We ran r2SCAN on BaZn2O3 [Immm] and found that its ΔHf is -2.03 eV atom⁻¹.

We ran r2SCAN+rVV10 on AgAsRa [P6_3/mmc, no. 194] and found that its ΔHf is -0.84 eV atom⁻¹.

When Na7Lu8CuS16 [Cm] is calculated with r2SCAN, the ΔHf is -2.02 eV atom⁻¹.

We ran r2SCAN+rVV10 on Ba2P4Ru3Zn [P4_2/mcm, no. 132] and found that its ΔHf is -0.88 eV atom⁻¹.

When S2Th [Fm-3m, no. 225] is calculated with r2SCAN+rVV10, the ΔHf is -2.32 eV atom⁻¹. Experimentally, S2Th (Pnma) has a formation enthalpy of -2.164 eV/atom (298 K).

We ran r2SCAN on As2K2Ni [Cmcm, no. 63] and found that its ΔHf is -0.53 eV atom⁻¹.

When Li2MgPb [F-43m, no. 216] is calculated with r2SCAN, the ΔHf is -0.34 eV atom⁻¹.

We ran r2SCAN on HNa [P6_3/mmc, no. 194] and found that its ΔHf is -0.24 eV atom⁻¹. Experiment gives HNa (Fm-3m) a formation enthalpy of -14 kcal/mol (298 K).

We ran r2SCAN+rVV10 on AgTe3 [Im-3m, no. 229] and found that its ΔHf is -0.01 eV atom⁻¹.

When Ac2BrF5 [P-3, no. 147] is calculated with r2SCAN, the ΔHf is -4.22 eV atom⁻¹.

When La3Sc [Pm-3m, no. 221] is calculated with PBE, the ΔHf is 0.04 eV atom⁻¹.

When In2O10Te2Zn [P4_2/mnm, no. 136] is calculated with r2SCAN, the ΔHf is -1.42 eV atom⁻¹.